DFT results

According to r2SCAN+rVV10, a (103)-oriented tetragonal Ba₂Bi₆O₈Se₃ surface (#115) has a surface energy σ of 0.61 J/m2. At the DFT-PBEsol level, a (110)-oriented cubic Os₄ScZr₃ surface (#229) shows a surface energy σ of 2.66 J/m2. According to r2SCAN+rVV10, the (110) surface of Cu2Mg2Hg3CdGa2Te10 (C2) has a surface energy σ of 0.50 J/m2. At the r2SCAN+rVV10 level, a (11̄0)-oriented triclinic F₆NNbO surface (#2) shows a surface energy σ of 0.21 J/m2. According to r2SCAN+rVV10, a (001)-oriented triclinic ordered Cs₁.₅Rb₀.₅Te₁.₅S₁.₅ surface (#1) has a surface energy σ of 0.26 J/m2. At the DFT-r2SCAN level, the (110) surface of Sn3WO6 (C2/c) (remark: perhaps lowered by a distortion) shows a surface energy σ of 0.24 J/m2. According to DFT-r2SCAN, a (100)-oriented monoclinic Al₅CoO₁₈Te₃ surface (#12) (ISPIN = 1) has a surface energy σ of 1.62 J/m2. According to r2SCAN+rVV10, a (121)-oriented tetragonal GeIn₄Te₅ surface (#87) has a surface energy σ of 0.40 J/m2. At the r2SCAN+rVV10 level, a (101)-oriented tetragonal F₈SSi surface (#81) shows a surface energy σ of 0.07 J/m2. At the DFT-r2SCAN level, a (301)-oriented orthorhombic AlAs₃AuCdLi₃ surface (#20) shows a surface energy σ of 0.58 J/m2. At the r2SCAN+rVV10 level, a (001)-oriented orthorhombic Ba₄Bi₂S surface (#55) shows a surface energy σ of 0.54 J/m2. According to r2SCAN+rVV10, the (0001) surface of Bi2AsTe2SI3 (P3m1) has a surface energy σ of 0.13 J/m2. According to r2SCAN+rVV10, a (100)-oriented monoclinic nitrosyl hexafluorophosphate surface (#8) has a surface energy σ of 0.24 J/m2. According to r2SCAN+rVV10, the (10-14) surface of Bi2Sb2Te (R-3m) has a surface energy σ of 0.39 J/m2. At the r2SCAN+rVV10 level, a (010)-oriented triclinic As₈BeCd₂Zn surface (#2) shows a surface energy σ of 0.65 J/m2. According to r2SCAN+rVV10, a (202̄1)-oriented trigonal In₂Sn surface (#164) (remark: perhaps lowered by a distortion) has a surface energy σ of 0.46 J/m2. According to r2SCAN+rVV10, a (211)-oriented cubic LiSb₂ surface (#225) has a surface energy σ of 0.41 J/m2. At the DFT-r2SCAN level, a (130)-oriented orthorhombic Ir₄OsPtSb₆Ta₃Y₃ surface (#25) shows a surface energy σ of 1.70 J/m2. At the DFT-r2SCAN level, a (312̄)-oriented monoclinic AsSbSiZn surface (#9) shows a surface energy σ of 0.73 J/m2. According to DFT-PBEsol, the (101) surface of alpha-TiO (C2/m) has a surface energy σ of 1.36 J/m2. According to r2SCAN+rVV10, a (111)-oriented orthorhombic BeSi₂Y surface (#63) has a surface energy σ of 1.10 J/m2. According to DFT-r2SCAN, a (101̄0)-oriented hexagonal Ba₂Ir₂KLiO₉ surface (#194) has a surface energy σ of 0.56 J/m2. According to DFT-r2SCAN, the (0001) surface of Ba2LaAs2I (P-3m1) has a surface energy σ of 0.35 J/m2. According to DFT-r2SCAN, a (112̄6)-oriented rhombohedral NbW₃ surface (#166) has a surface energy σ of 3.72 J/m2. At the r2SCAN+U level, the (010) surface of FeSbO3 (Pnma) (remark: perhaps lowered by a distortion) shows a surface energy σ of 0.43 J/m2. According to DFT-r2SCAN, a (101̄7)-oriented rhombohedral Ge₄PSbTe₄ surface (#160) has a surface energy σ of 0.29 J/m2. According to DFT-r2SCAN, a (001)-oriented triclinic Cr₂Cs₂Te₃ surface (#2) has a surface energy σ of 0.08 J/m2. At the DFT-r2SCAN level, a (120)-oriented monoclinic zinc diarsenide surface (#14) (remark: perhaps lowered by a distortion) shows a surface energy σ of 0.57 J/m2. According to DFT-r2SCAN, a (011)-oriented orthorhombic Nb₂CH₂ surface (#43) has a surface energy σ of 1.48 J/m2. According to DFT-r2SCAN, the (100) surface of Zn8Si18O41(BO3)2 (C2) has a surface energy σ of 0.97 J/m2. According to DFT-r2SCAN, a (121)-oriented tetragonal CoNi₄ surface (#87) has a surface energy σ of 2.16 J/m2. According to DFT-r2SCAN, a (001)-oriented orthorhombic CsGe₃Hf₃O₁₆Rb₂Ta surface (#36) has a surface energy σ of 0.67 J/m2.